DFT results

α-cristobalite SiO2(101) surface with 4.9 Cl atoms per nm², reacted atomic O (turned into ClO (with Cl from the slab, on Si)), 0.61 nm⁻² coverage by r2SCAN on r2SCAN+rVV10 geometries (remark: other products may be lower) → ΔVL on adsorption with respect to the adsorbate-free substrate -0.01 eV
hydroxylated monoclinic (-111) HfO2 with surface densities of 2.3 × 10¹⁴ cm⁻² terminal OH, 2.3 × 10¹⁴ cm⁻² bridging OH and 2.3 × 10¹⁴ cm⁻² H2O, reacted acetic acid (split into C2H3O2 (on Hf) and H (on O)), 0.76 nm⁻² coverage by r2SCAN on r2SCAN+rVV10 geometries (remark: other products may be lower) → ΔVL on adsorption with respect to the adsorbate-free substrate -0.16 eV